Simulation summary

formula	symmetry	functional	volume [Å³ per atom]
HfNbGa	P4/nmm	r2SCAN meta-GGA	18.5
Ni3RhZn	P21/m	r2SCAN meta-GGA	11.7
ScFeRh4Ga2	P4/mmm	r2SCAN meta-GGA	14.1
CaAl2S4	Cccm	r2SCAN meta-GGA	22.0
Cs2GeTe2S	C2/m	r²SCAN+rVV10	41.0
ScZrFe2	P4/mmm	r2SCAN meta-GGA	17.1
Ni2Rh2Zn3	C2/m	r2SCAN meta-GGA	12.6
Pd2Au3Bi2	P-1	r2SCAN meta-GGA	20.5